Calculated properties

When a film of tetragonal TaO$_2$(100) on trigonal GaPO$_4$(0001) is calculated with r²SCAN+rVV10, the shortest distance across is 1.98 Å and the interface dipole is -0.46 eV. When a largely disordered PtY gate electrode on a-ZrO$_2$, with 4.5 O/nm² at the interface is calculated with r²SCAN with HSE06 band edges (remark: a learned potential made the glass; doubtful), the hole barrier is 4.24 eV. When a film of hcp Er(10$\bar{1}$1) on monoclinic Ba$_2$Bi$_2$O$_5$(011) is calculated with r²SCAN+rVV10, the shortest distance across is 2.07 Å and the interface dipole is 0.99 eV. We ran r²SCAN on a BaCo gate electrode on a-ZrO$_2$ (remark: a learned potential made the glass; this method failed a lab check: effective work function on HfO₂) and found that its effective work function is 3.546 eV. We ran a dielectric-dependent hybrid + spin-orbit coupling on β-Al1.5In0.25Ga0.25O3/β-Al1.5Ga0.5O3 on β-Al1.25Ga0.75O3(010) (remark: this method failed a lab check: barrier for holes) and found that its hole barrier from the first layer into the second is -0.051 eV. When In0.1875Al0.0625Ga0.75N/GaN on GaN(0001) is calculated with HSE06 + spin-orbit coupling, the electron barrier from the first layer into the second is 0.417 eV, the computed first layer's gap is 2.653 eV and the computed second layer's gap is 3.223 eV. We ran r²SCAN+rVV10 with HSE06 band edges on Ia-3 Sc2O3(100) on I4/mmm Ca4P2O(001) and found that its valence offset (film less substrate) is -3.60 eV and its conduction offset (film less substrate) is 0.05 eV. We ran r²SCAN+rVV10 on a film of rhombohedral Al$_2$O$_3$(11$\bar{2}$3) on cubic RbI(100) and found that its work of separation is 0.77 J/m², its shortest distance across is 2.63 Å and its interface dipole is 0.78 eV. We ran r²SCAN+rVV10 with HSE06 band edges on tetragonal InGaP$_2$(112) [zincblende (110)] with an orthorhombic RuB$_2$(110) overlayer (remark: this method failed a lab check: a barrier's change between two metals on one substrate) and found that its electron barrier is 0.65 eV and its hole barrier is 1.13 eV. We ran r²SCAN+rVV10 on P-3m1 CaMg2As2(10-11) on P-4m2 InGaP2(100) [zincblende (110)] and found that its work of separation is 0.60 J/m², its shortest distance across is 2.51 Å and its interface dipole is -1.25 eV. We ran r²SCAN+rVV10 on Pm-3m SmRh(100) on Fm-3m NbC(100) and found that its work of separation is 3.32 J/m², its shortest distance across is 2.07 Å and its contact potential is 0.48 eV. We ran r²SCAN on the Pd host with Ru solute at T = 800 K and found that its free energy of segregation to grain boundaries is -0.161 eV, its segregation energy at the deepest site is -0.415 eV and its volume added per dissolved atom is -1.868 Å³. We ran r²SCAN on a-B$_{0.8}$Si$_{0.2}$O$_{1.6}$ in contact with monolayer MoS$_2$ (remark: a learned potential made the glass; this method failed its lab check) and found that its insulator density is 1.681 g/cm³ and its insulator's optical permittivity is 1.969. When TaN-terminated tungsten carbide-type TaN(10$\bar{1}$1) with a Pb(111) overlayer is calculated with r²SCAN+rVV10, the work of separation is 1.47 J/m², the work of adhesion (at most twice the metal's surface energy) is 0.93 J/m², the contact angle is 0 degrees and the spacing is 2.52 Å. When Cm B4C(010) on I-42d CuPN2(101) is calculated with r²SCAN+rVV10, the work of separation is 3.66 J/m², the shortest distance across is 1.43 Å and the interface dipole is -0.25 eV. When cubic Si(110)/tetragonal CuGaS$_2$(110) is calculated with HSE (remark: not checked against measurements), the valence offset (film less substrate) is 0.89 eV and the conduction offset (film less substrate) is -0.17 eV. When P42/mnm TiO2(110) on P-1 In4Sn3O12(01-1) is calculated with r²SCAN+rVV10 with HSE06 band edges, the valence offset (film less substrate) is 0.16 eV and the conduction offset (film less substrate) is 0.76 eV. We ran r²SCAN+rVV10 on a film of orthorhombic ZrGe$_2$(010) on orthorhombic Bi$_2$TeO$_5$(100) and found that its shortest distance across is 2.05 Å and its interface dipole is 0.42 eV. We ran r²SCAN+rVV10 on a film of cubic HfN(100) on perovskite CaSnO$_3$(001) and found that its shortest distance across is 1.92 Å and its interface dipole is -1.25 eV. We ran dielectric-dependent PBE0 on a-B$_{0.7}$Al$_{0.3}$O$_{1.5}$ in contact with GaN (remark: a learned potential made the glass) and found that its computed insulator gap is 9.244 eV. We ran r²SCAN on ErGa2 on Cd2SeTe(001) and found that its interface energy is -0.24 J/m². We ran r²SCAN+rVV10 on cubic LaCd(110) deposited on orthorhombic LaCrO3(100) and found that its shortest distance across is 2.42 Å and its interface dipole is 0.29 eV. We ran r²SCAN+rVV10 on zinc tin arsenide (ZnSnAs$_2$) (No. 122) and found that its computed band gap with spin-orbit coupling is 0.25 eV. Experimentally, it has a band gap of 0.73 eV. When Cu(111) on TiSi2(001) (C54 structure) is calculated with r²SCAN+rVV10, the spacing is 2.09 Å.